LiMnN2 (lithium manganese nitride) (I-42d) | r2SCAN | volume: 10.7 Å³/atom
Cs5PtSeI (R3m), non-spin-polarized | r2SCAN | density: 4.85 g/cm³ | cohesive energy: 2.53 eV/atom
Na2UTe2O10 (C2/m) | r2SCAN | density: 5.55 g/cm³ | energy above competing phases: 28 meV/atom | cohesive energy: 4.57 eV/atom
LaYIr3Si (lanthanum yttrium iridium silicide) (R-3m) | r2SCAN | density: 12.78 g/cm³ | cohesive energy: 6.60 eV/atom | states at Fermi level: 0.535 per eV per atom
NaEuCl3 (Cmcm) | r2SCAN+rVV10 | energy of formation: -2.54 eV/atom
VO (vanadium oxide) (Pm-3m) | r2SCAN+U+rVV10 | theoretical band gap: 0.00 eV
SrPbF4 (strontium lead fluoride) (P4/mmm) | r2SCAN+rVV10 | net moment: 0.00 μB/atom
Sr7Mn7O19 (strontium manganese oxide) (P2/m), double counting: following, kelvin: 600 | PBEsol+DMFT at 600 K | magnetic ions' share of the states at the poorer edge of that gap: 38 %